formula; space group; theory; remark; electron effective mass m* [m0]
tetragonal Na2MgCdAs2; P-4m2; r2SCAN; -; 0.09
SnTiO3; P21/m; MVS; doubtful; 3.43
MgZnSi2Sb4; I-4; LDA; -; 0.15
monoclinic Na2AcYTe3S; Pm; rVV10; -; 0.50
trigonal CdZn2SeTe2; P3m1; r2SCAN; -; 0.11
orthorhombic ZnThN2; Pmmn; revTPSS; -; 0.23
trigonal CdPbTeO6; P312; LAK; -; 0.22
trigonal RbScSnBr6; P312; r2SCAN; doubtful; 8.26
cubic NaScOsH6; F-43m; PBEsol+D3(BJ); -; 0.81
hexagonal TlBr2I; P6_3/mmc; LDA; -; 0.68
monoclinic CsRb4F5; C2/m; r2SCAN+D3(BJ); -; 0.46
rhombohedral MgHg2Zn2S5; R3m; vdW-DF; -; 0.11
trigonal SrV2PdSe8; P-3; HSE06; -; 0.55
tetragonal RbNaZn2P2; P4mm; r2SCAN; -; 0.15
HfZr4S10; C2/m; rVV10; doubtful; 0.67
InFeCl6; P-1; r2SCAN+rVV10; doubtful; 2.57